Simulation summary

C8H21NO4Se in P-1
functional: rVV10
calculated smallest direct gap: 3.918 eV

orthorhombic PtSi2 in Pnnm
functional: r²SCAN
density: 8.702 g/cm³
mean distance to the nearest neighbour: 2.392 Å
lattice constant a: 5.623 Å
lattice constant b: 6.048 Å
lattice constant c: 2.820 Å
mean distance from the Si site to its 4 nearest neighbours: 2.442 Å

BaLaFeTaO6 in I-4, -0.8% uniaxial strain along [100]
functional: GGA-PBEsol
density of states within about 0.2 eV of the Fermi level: 0.409 states/eV per atom
spin polarisation near the Fermi level: -100 %
largest spin moment on one atom: 3.566 μB
energy relative to the unstrained cell: 0.489 meV/atom
uniaxial stress, positive in tension: -1.342 GPa

triclinic SrPS4 in P-1
functional: evGW0@r2SCAN
calculated smallest direct gap: 4.206 eV

tetragonal Co2Ni2GeSi in P4mm
functional: GGA-PBEsol
lattice constant a: 3.387 Å
lattice constant c: 5.923 Å
density: 8.211 g/cm³
mean distance to the nearest neighbour: 2.255 Å

trigonal PbZn5Se2Te4 in P3m1, using the HgZn5Se2Te4 cell parameters
functional: r²SCAN
calculated band gap: 0.94 eV

rhombohedral Cu3AuS2 in R32, ε = +4.5% along [0001], all other strain components zero
functional: N12-SX
calculated smallest direct gap: 2.256 eV

monoclinic Sb2AsSe2 in C2/m
functional: r2SCAN+D3(BJ)
remark: doubtful: the gap is so narrow that the bands may be crossed or inverted
calculated smallest direct gap: 0.294 eV

monoclinic Pt2Co3Ni2Al7 in P2/m, shear strain of +4.5% between the [010] and [100] directions
functional: GGA-PBEsol
calculated band gap: 0.00 eV

BaAlBr6 in Fm-3m, at 1.5 GPa
functional: DFT-LDA
volume: 40.0 Å³ per atom

hexagonal Fe3As in P63/mmc, 120° spin structure
functional: WC
calculated band gap: 0.00 eV

hexagonal Li5Si in P-62m
functional: r²SCAN
energy of formation: -0.17 eV per atom

rhombohedral Mg2ZrTiO6 in R3, biaxially strained by -1.2% in the (11-20) plane
functional: r²SCAN
calculated smallest direct gap: 4.029 eV

tetragonal Y5SiSe4 in I4/m
functional: r²SCAN
density of states within about 0.2 eV of the Fermi level: 0.420 states/eV per atom

YIrAl6 in P4/mmm
functional: r²SCAN
lowest optical phonon at the zone centre (negative if imaginary): 53.38 cm⁻¹

monoclinic C6Br4O6Ru2 in C2/m, at p = 2 GPa
functional: evGW0@r2SCAN
calculated smallest direct gap: 4.959 eV

tetragonal Zr3Pd5 in P4/mmm
functional: GGA-PBEsol
lowest optical phonon at the zone centre (negative if imaginary): 58.68 cm⁻¹

trigonal BaCa2CuSnSiO8 in P3
functional: MACE-MPA-0 (machine-learned potential)
volume: 14.0 Å³ per atom

tetragonal Ta6WMo in I4/mmm, biaxially strained by +1% in the (110) plane
functional: EAM (force field)
energy relative to the unstrained cell: 2.731 meV/atom
mean in-plane stress, positive in tension: 2.521 GPa

tetragonal CaIr2Al7 in I4/mmm
functional: PET-OMat-S (machine-learned potential)
shear modulus (Hill average): 42.72 GPa
Young's modulus (Hill average): 109.7 GPa
elastic constant C11: 155.3 GPa
elastic constant C12: 44.09 GPa
elastic constant C13: 60.56 GPa
elastic constant C33: 123.4 GPa

C10H12N2O8Se2 in P-1, on the lattice of C10H12N2O8S2
functional: HSE06+D3
calculated smallest direct gap: 5.242 eV

C2N2S2Se in Pnma, +3.6% biaxial strain in the (001) plane, other dimensions held
functional: r2SCAN+D3(BJ)-ATM
hole mass (harmonic mean over directions): 2.700 m_e
energy relative to the unstrained cell: 3.798 meV/atom
mean in-plane stress, positive in tension: 0.786 GPa

monoclinic SrMgNiPdSi2 in P2/m
functional: r²SCAN
volume: 18.4 Å³ per atom

monoclinic Ti3Co3NiPtAl2 in Cm, uniaxial strain ∥ [010]: -3.6%
functional: r²SCAN
density of states within about 0.2 eV of the Fermi level: 0.526 states/eV per atom
spin polarisation near the Fermi level: 21.34 %
largest spin moment on one atom: 1.420 μB
energy relative to the unstrained cell: 5.833 meV/atom
uniaxial stress, positive in tension: -4.580 GPa